DFT results

compound; symmetry; case; method; remark; result
ordered Sn0.125Si0.875C; Pm; V_{Si} (q = 0) (site 5 of 7), supercell size: 32 atoms; DFT-r2SCAN; -; "average outward relaxation of the first-neighbor shell around the defect 0.323 Å; largest displacement of a host atom 0.761 Å"
Hf2Ti3N5; R-3m; C substituting for N (next to 3 Hf and 3 Ti), 20% C; DFT-PBEsol; -; density of electronic states g(E) within roughly 0.4 eV on either side of the Fermi level 0.347 states/eV per atom
SrCaZrTiO6; I-4; -; r²SCAN+D3(BJ); -; formation energy per atom -3.5 eV/atom
GeSi2N4; P2_1/m; Si_{Ge} (q = 0), 28 atoms per supercell, pure elements as reference; DFT-PBEsol; -; formation energy -2.4 eV
VTiO4; Cmmm; (010) surface, 6.5 Å thick film; DFT-PBE; doubtful: it includes the strain energy of another functional's geometry; surface formation energy 0.2 J/m^2
MgAl; R-3m; -; DFT-PBEsol; -; "lattice constant a 3.035 Å; length of lattice vector c 14.40 Å; ρ 2.224 g/cm^3; mean nearest-neighbor separation 2.972 Å; min. internuclear distance 2.972 Å"
CaZrSi2; -; slab model of the (010) surface, ca. 8 Å thick, in the ordered crystal's own setting, outermost Ca sites occupied by Ba; DFT-PBE; -; work function 2.8 eV
CaNi2Si2; I4/mmm; (100) surface, 8.0 Å thick film; DFT-PBE; -; "mean nearest-neighbor separation 2.407 Å; film thickness (nucleus to nucleus) 6.204 Å; min. internuclear distance 2.241 Å"
LaSi; Cmcm; -; DFT-PBE; -; density of electronic states g(E) within roughly 0.4 eV on either side of the Fermi level 0.691 states/eV per atom
ordered Hf0.5Ti0.5N; C2; Bi_{Hf} (site 3 of 3), with 16.7% bismuth; DFT-PBEsol; -; "lattice constant a 5.415 Å; length of lattice vector b 9.373 Å; length of lattice vector c 5.434 Å; average of the 6 shortest interatomic distances from the doping site 2.348 Å; relative change in volume per atom 3.647 %"
ordered Si0.5Ge0.5; Pnma; (001) surface, d_slab = 6.8 Å, hydrogen termination; DFT-PBE; -; VBM depth below vacuum 4.6 eV
ordered W0.5Mo0.5Al5; P312; -; DFT-PBE; -; density of electronic states g(E) within roughly 0.4 eV on either side of the Fermi level 0.194 states/eV per atom
Ga4Al2P5Sb; P1; V_{Ga} (q = 0) (site 2 of 4), 24 atoms per supercell, pure elements as reference; DFT-PBEsol; -; formation energy 3.6 eV
PdAu; R-3m; (10-10) surface, 5.7 Å thick film; DFT-PBE; -; density of electronic states g(E) within roughly 0.2 eV on either side of the Fermi level 0.990 states/eV per atom
Bi2O2Te; I4/mmm; (101) surface, 11.3 Å thick film; DFT-PBEsol; -; calculated minimum direct band gap 0.670 eV
Mg6SiSn2; Immm; -; DFT-PBEsol; -; maximum zone-centre vibrational frequency of the computational cell 291.5 cm⁻¹